Simulation summary

Crystal, Space group, System, Theory, Remark, Result
Hf on Mo's site in a stack of monoclinic HfO2(010) between Mo(110) electrodes with 5.6 more O per nm², -, "outermost electrode layer at interface 1, site coordinated by 9 Mo + 2 O, 9.4×10¹³ cm⁻²", DFT-PBEsol, one site in one model; not checked against measurements, formation energy at the electrode's Fermi level (against hcp Hf and bcc Mo) -1.87 eV
cubic diamond (carbon), -, "platinum at a substitutional site (PtC), charge -1, spin 3/2, about Td symmetry, nucleus: Pt with 4 C at 1.88 Å, part of the defect and with the most spin", DD-PBE0 on HSE06 geometries, -, local spin population from Voronoi analysis 0.889 electrons
Pt(111)/monoclinic HfO2(010)/Pt(111) stack, -, "Pt atom (bonded to 1 C at 1.98 Å, 6 Pt at 2.70 to 3.08 Å and 1 Hf at 3.06 Å; bonded to the added C; 0.3 Å outside the electrode's outer plane) at C on O's site (1.3 Å outside the electrode's outer plane) in a stack", r²SCAN ΔSCF, atoms' shifts narrowly missed their lab check; one small model of the interface; atoms move off their sites, Pt 4f core-electron binding energy (CEBE) minus its mean inside the electrode without the defect 0.64 eV
amorphous Ga-Zn oxide (Ga:Zn = 1:2), -, "Ga atom (bonded to 4 O; 3.57 Å from the defect) at interstitial H (charge -1; as H on metal; nearest metals Zn at 1.6 Å, Zn at 1.6 Å, Ga at 3.0 Å, Zn at 3.5 Å and Zn at 3.6 Å)", LAK on r²SCAN geometries, such values missed their lab check; a learned potential made the glass; usually not the lowest form at this charge; includes a lasting rearrangement of the glass, NQCC C_Q for Ga-71 -15.5 MHz
inverse spinel zinc orthostannate, "P4122, No. 91", "interstitial carbon atom (C_i), under the most favourable growth conditions for the dopant, Δμ_C = 0 eV relative to the elemental phase", r²SCAN with HSE06 band edges, a lower state may be missing; not checked against measurements, formation energy E_f of the defect with charge +2 for a Fermi level at the top of the valence band -1.05 eV; formation energy E_f of the defect with charge +1 for a Fermi level at the top of the valence band 1.76 eV; formation energy E_f of the defect with charge 0 for a Fermi level at the top of the valence band 4.68 eV
bare Ru(0001), -, "C atom (bonded to 3 H and C; one of 3 alike) of intact adsorbed (2,4-dimethylpentadienyl)(ethylcyclopentadienyl)ruthenium, coverage 0.99 per nm²", r²SCAN ΔSCF on r²SCAN+rVV10 geometries, "not checked against measurements; partly dissociated, with a bond stretched by over 18%", "core-level C 1s binding-energy shift (relative to C bonded to 3 H and C in gaseous Ru(EtCp)(dmpd), C-C 1.50 Å, after adding the adsorbate-free surface's work function) -0.16 eV; initial-state part of the C 1s shift (relative to C bonded to 3 H and C in gaseous Ru(EtCp)(dmpd), C-C 1.50 Å, after adding the adsorbate-free surface's work function) 1.72 eV; final-state (screening) part of the C 1s shift (relative to C bonded to 3 H and C in gaseous Ru(EtCp)(dmpd), C-C 1.50 Å, after adding the adsorbate-free surface's work function) -1.88 eV"
gaseous GaH2Ph, -, name: dihydrido(phenyl)gallium, binary-encounter-Bethe (BEB) theory on G0W0 levels//ωB97X-D3(BJ), not checked against measurements, E(σ_max) for electron-impact ionization 71 eV
polar orthorhombic (Pca21) Hf0.75Zr0.25O2 with Ga on 12.5% of the cation sites and compensating vacancies on 3.12% of the O sites, -, "stress-free, one quasi-random Hf21Zr7Ga4O62 cell, uniform polarization reversal with the polar and spacer layers swapping roles", r²SCAN+rVV10, -, V/N_cation at the transition state 33.15 Å3; calculated energy band gap (at the transition state) 3.62 eV
BN (boron nitride), "F-43m, No. 216", "boron-on-nitrogen antisite (BN), charge 0, spin 1, about Cs symmetry, nucleus: B with 4 B at 1.59 to 1.74 Å, part of the defect and with the most spin", r²SCAN on HSE06 geometries, the ground state is unsure; in a test radical the isotropic part was over 25% off the all-electron value, ¹¹B Fermi contact term A_iso 16.9 MHz; dipolar hyperfine coupling T of ¹¹B (A∥ = a_iso + 2T) -17.6 MHz
a-InGaO (In:Ga = 3:1), -, "O atom (bonded to 3 In; to 3 In and 1 Ga without the defect; 2.35 Å from the defect) at an O vacancy (charge +2; the missing O was bonded to 4 In; nearest metals In at 2.1 Å, In at 2.2 Å, In at 2.4 Å, In at 2.6 Å and In at 3.5 Å)", DFT (r2SCAN), such values missed their lab check; a learned potential made the glass; the structure isn't a minimum in HSE06, ¹⁷O QCC (C_Q) 3.69 MHz; ηQ 0.44
(110) surface of germanium with every outermost atom terminated by a single hydrogen atom, -, "etch step (*Ge)GeF3 → *GeF + GeF2(g) (GeF2 leaving; once the site has reacted with 2 HF), supercell cross-section 1.36 nm²", HSE06-D3(BJ)//r²SCAN+rVV10, "its k-points omit Γ, so the gap may be too wide; may include the relief of strain in an etched pit", "calculated electronic band gap of the thin slab model at the end of the step, including surface states, with any evolved gas removed 2.49 eV; E_HOMO − E_vac of the slab (after the step, any gaseous product desorbed) -5.26 eV; lowest unoccupied energy level of the slab relative to vacuum after the reaction step and removal of any gaseous product -2.77 eV"
amorphous In-Ga oxide (In:Ga = 1:1), -, "O atom (neighbours Ga at 1.89 Å (which has 5 O), In at 2.16 Å (6 O), In at 2.20 Å (6 O), In at 2.37 Å (5 O)), defect-free, quenched sample 8, 1 eV broadening, energy scale calibrated to ZnO's measured peak", r²SCAN with half a core hole, such values missed their lab check; a learned potential made the glass, O K-edge absorption onset at a cross section of 0.25 Mb 532.13 eV; center of gravity of the O K-edge absorption from 528 to 548 eV 538.60 eV; O K-edge XAS peak position (1st of 2 peaks) 533.8 eV; absorption peak position E_peak at the O K edge (peak 2 of 2) 540.0 eV
gaseous POI2, -, name: diiodooxophosphorus, G0W0@ωB97X-D3(BJ)//ωB97X-D3(BJ), not checked against measurements, "BE of occupied level 13 (levels counted from the highest, degeneracies grouped) 14.3 eV; BE of occupied level 14 (levels counted from the highest, degeneracies grouped) 14.5 eV; BE of occupied level 15 (levels counted from the highest, degeneracies grouped) 17.7 eV; BE of occupied level 16 (levels counted from the highest, degeneracies grouped) 18.2 eV; BE of occupied level 17 (levels counted from the highest, degeneracies grouped) 21.8 eV; BE of occupied level 18 (levels counted from the highest, degeneracies grouped) 22.8 eV"
reaction Ni(CH2CHCH2)2* → Ni(CH2CHCH2)(CH2CHCH)* + H* on Ni-terminated δ-Ni2Si(100) (axes b < a < c) precovered with 2.9 CH2CHCH2 per nm², -, cell cross-section 1.05 nm^2, rev-vdW-DF2, "this method missed its lab check on clean surfaces' barriers; the layer rearranges into a higher form than its reference, and a lower one may exist; it binds differently on the clean surface", difference in gas-referenced transition-state energy between the covered and clean surfaces (covered − clean) 2.27 eV
elementary step CH3CH2I* → C2H5* + I* on I-covered Ir(111) with 4.8 preadsorbed I atoms per nm², -, cell cross-section 1.03 nm^2, harmonic transition-state theory on RPBE//rev-vdW-DF2, any barrier to entering the layer is left out; further bonds break past the saddle, "log₁₀ of the reaction probability per gas-surface collision at 300 °C, without blocking by the layer -14.2"
"missing O atom with H added, near the boundary of amorphous HfO2 on amorphous SiO2", -, at a depth of 2.7 Å in amorphous HfO2 from interface 1, hybrid DFT (HSE06), one site in one model; includes a wider rearrangement of the stack; a lower structure may be missing; not checked against measurements, "E_bind (> 0 if bound) relative to interstitial H 3.8 Å into amorphous HfO2, EF at mid-gap (a-HfO2) -0.80 eV"